First-principles data

compound & symmetry & system & theory & remark & result \\
\hline
Au2Cu & I4/mmm & (001)-oriented surface, d_slab = 11.0 Å & r²SCAN+SOC & doubtful: it includes the strain energy of another functional's geometry & specific surface energy 0.9 J/m^2 \\
Sr5As3H & P6_3/mcm & S on the As site, substituted fraction x = 1/12 & vdW-DF3-opt1 & doubtful: it includes the strain energy of another functional's geometry & energy of substitution -0.7 eV \\
TiNi2Al5 & I4/mmm & (100)-oriented surface, d_slab = 3.9 Å & PBEsol & - & calculated band-gap energy 0.0 eV \\
MgIrZn2 & I4/mmm & - & r2SCAN & - & a 3.806 Å; c-axis lattice parameter 7.897 Å \\
LiIn2BiS2 & I-4m2 & - & r²SCAN+D3(BJ) & - & DOS within ~0.4 eV of E_F 0.094 states/eV per atom \\
BaH2Cu3V2O10 & C2/m & P on the O site (site 1 of 4), substituted fraction x = 1/20 & r2SCAN & not the ground state & a 10.44 Å; b-axis lattice constant 6.004 Å; c-axis lattice parameter 8.394 Å; average distance from the dopant site to its nearest neighbor 2.001 Å; relative change in volume per atom 6.649 % \\
Zn3Ru2OsF18 & P3 & - & PBEsol & - & net magnetic moment μ 0.2 μB per atom \\
Ta2V4RhNi & Pm & - & r2SCAN & - & volume per atom 14 Å3/atom \\
Sc2In3GaN6 & C2/m & (100)-oriented surface, d_slab = 14.4 Å & PET-OMAD-S (machine-learned potential) & - & specific surface energy 1.9 J/m^2 \\
In3Al2P5 & C2 & (100) surface, 18.1 Å film & PBEsol & - & specific surface energy 1.4 J/m^2 \\
Ti2Ni & Fd-3m & - & MS1 & - & DOS within ~0.4 eV of E_F 1.177 states/eV per atom \\
Sr2AuIn3 & Cm & (010)-oriented surface, d_slab = 4.9 Å & PBEsol+D3(BJ) & - & work function φ 3.3 eV \\
RuPt2 & I4/mmm & (001)-oriented surface, d_slab = 11.7 Å & r²SCAN+SOC & - & specific surface energy 1.8 J/m^2 \\
Pd4AuSn & C2/m & (100)-oriented surface, d_slab = 16.7 Å & rev-vdW-DF2 & - & DOS within ~0.2 eV of E_F 0.492 states/eV per atom \\
Zr2BiO2 & I4/mmm & - & AM05 & - & DOS within ~0.4 eV of E_F 0.339 states/eV per atom \\
In3Ga3STe5 & Cm & - & HSE06+D3(BJ) & - & calculated minimum direct band gap 1.304 eV; hole effective mass (harmonic mean over directions) 0.328 m₀ \\
Hf5Si3 & P6_3/mcm & Ti on the Si site, substituted fraction x = 1/12 & PBEsol & - & energy of substitution 3.2 eV \\
Y3Ag2Si4 & C2/m & (010)-oriented surface, d_slab = 8.4 Å & PBEsol & - & work function φ 3.8 eV \\
SrRh4Si3 & P4/mmm & neutral Sr monovacancy, relative to the pure elements, supercell of 32 atoms & r2SCAN & - & defect formation energy 3.6 eV \\
Ag7Al3 & P-1 & (100) surface, 7.8 Å film & HSE06 & doubtful: it includes the strain energy of another functional's geometry & specific surface energy 1.0 J/m^2 \\
rubidium hexabromotitanate(IV) & Fm-3m & In on the Ti site, substituted fraction x = 1/4 & LDA & doubtful: it includes the strain energy of another functional's geometry & energy of substitution 3.3 eV \\
Hf3AlN2 & P6_3/mmc & - & HSE06 & - & DOS within ~0.4 eV of E_F 0.271 states/eV per atom \\
Heusler YAu2In & - & (110)-oriented surface, d_slab = 9.7 Å & PBEsol & - & specific surface energy 1.1 J/m^2 \\
ordered ScSe0.5S0.5 & R3m & (11-20)-oriented surface, d_slab = 9.1 Å & r2SCAN & - & average nearest-neighbor distance 2.539 Å; distance between the top and bottom atomic planes of the slab 7.744 Å; smallest interatomic separation 2.435 Å \\
CoNiCu2 & P-6m2 & (11-20)-oriented surface, d_slab = 3.7 Å & r2SCAN & - & average nearest-neighbor distance 2.352 Å; distance between the top and bottom atomic planes of the slab 2.412 Å; smallest interatomic separation 2.187 Å \\
Zr3Sb4 & I4/mmm & Hf substituting for Zr (14-fold site), 1 in 15 & HSE06 & - & DOS within ~0.4 eV of E_F 0.395 states/eV per atom \\
L10 VIr & P4/mmm & Ni on the vanadium site, substituted fraction x = 1/16 & r2SCAN & - & a 2.735 Å; c-axis lattice parameter 3.631 Å; average distance from the dopant site to its 12 nearest neighbors 2.644 Å; relative change in volume per atom -0.475 % \\
Sr2ZnNBi & P2_1/m & (010)-oriented surface, d_slab = 4.2 Å & vdW-DF-cx & - & E_vac − E_VBM 1.9 eV \\
Zn3SbI3 & Pm & - & HSE12 & - & calculated largest energy gap near the Fermi level 2.099 eV; calculated energy gap between occupied and unoccupied states 2.099 eV \\
K2HOBr & P2_1/m & (010)-oriented surface, d_slab = 8.4 Å & r²SCAN+D3(BJ)-ATM & - & electron affinity (EA) 1.1 eV \\
MgZr6Bi2 & P-62m & (10-10) surface, 20.2 Å film & r2SCAN & - & specific surface energy 1.4 J/m^2 \\
CeSb & Fm-3m & (110) surface, 11.1 Å film & HISS & doubtful & work function φ 3.7 eV \\